First-principles data

## monoclinic Ga2O3, fluorine–calcium complex (F_{O}–Ca_{Ga}), charge +1, spin 1/2, on the O site with 3 Ga at a mean 1.91 Å and the Ga site with 6 O at a mean 2.00 Å, about C1 symmetry, nucleus: Ca with 5 O at 2.13 to 2.31 Å and 1 F at 2.24 Å, part of the defect, 2.31 Å from the atom with the most spin
HSE results
remark: the isotropic part lacks core polarization
a_iso for calcium-43: 2.21 MHz
anisotropic ⁴³Ca hyperfine constant b (A∥ = a + 2b): -0.48 MHz

## gas-phase ligand metathesis V(N(CH3)2)4 + AlH3 → VH(N(CH3)2)3 + AlH2(N(CH3)2)
ωB97X-D3(BJ) results
transition-state entropy at 298 K and 1 bar (relative to the separated reactants, doublet path, step 1 of 2): -133.7 J/(mol K)
zero-point contribution to the transition-state enthalpy (relative to the separated reactants, doublet path, step 1 of 2): 7.5 kJ/mol

## In–P oxidation by H2O2(aq) in InP modeled as the In(OH)2(H2O)-PH2 cluster, 1 M etchant, +4 explicit H2O, multi-step oxidation
r²SCAN-D4/SMD//B3LYP-D4 results
remark: this method missed its lab check; the change with temperature is unreliable; B3LYP-D4 and ωB97M-V disagree, so the saddle may be misplaced; the metal has fewer neighbors than in many solids, so may react far more easily than its film; the metal may hold too few waters; ωB97M-V's barriers on metals are below measured ones
log₁₀(k_TST/s⁻¹) per bond (80 °C, [etchant] = 1 M): 3.0

## amorphous In-Ga-Zn oxide (In:Ga:Zn = 2:1:3), Zn atom (with a share of the trapped electrons; neighbours O at 1.91, 2.01 and 2.07 Å; nearest metal In at 2.54 Å; 3.07 Å from the defect) at interstitial H (charge -1; as a hydroxyl; nearest metals Zn at 2.3 Å, Zn at 2.4 Å, Zn at 2.5 Å, Zn at 2.6 Å and In at 2.8 Å)
r²SCAN results
remark: a learned potential made the glass; metals trap two of the electrons, and in HSE06 such forms are almost never as stable as charge +1; includes a lasting rearrangement of the glass
change in s-orbital occupation in the atomic sphere relative to the same atom in the defect-free structure: 0.07

## β-Si3N4(0001) with NH2 and NH coverages of 6.0 and 6.0 nm⁻², band of the Si-N stretch of NH2 bonded to Hf and Si (mixed with the motion of the slab's own bonds; 5 modes per cell) at the reacting site before the step N-HfCl3* + NH3 → N-HfCl2(NH2)* + HCl (earlier: HfCl4 binds at N-H and loses Cl as HCl), simulation cell of 1.5 nm²
GGA-PBEsol results
mean length of the bonds involved in the stretch: 1.764 Å

## NbSi2 [P6222], interstitial Os
r²SCAN results
Os Bader charge: -2.96 e
atomic magnetic moment of osmium: 0 μ_B
relaxation volume: 22.9 Å3
nearest Os–Si separation: 2.23 Å
nearest Os–Nb separation: 2.73 Å

## (101)-oriented alpha-cristobalite SiO2 with 4.9 surface NH2 sites per nm², band of the antisymmetric N-H stretch of NH2 bonded to Si (2 modes per cell) at the reacting site after the step N-H* + HfCl4 → N-HfCl3* + HCl, simulation cell of 1.6 nm²
GGA-PBEsol results
remark: one of several forms of this termination; the product may have lower forms
mean length of the bonds involved in the stretch: 1.024 Å

## clean Co(0001), N atom (in C2H5N; bonded to 2 C, and to 2 Co of the surface) of the adsorbed product of the step NMe2* → MeN=CH2* + H* (earlier: NMe2 is adsorbed alone), areal coverage of 1.19 per square nanometer
r²SCAN on r²SCAN+rVV10 geometries results
remark: the product may have lower forms
ground-state partial charge on N from Bader analysis: -1.20 e
Bader charge of N with the core hole (hole charge included): -1.20 e
adsorbate's uptake of Bader electrons in response to core ionisation (overstates the charge transfer): 0.82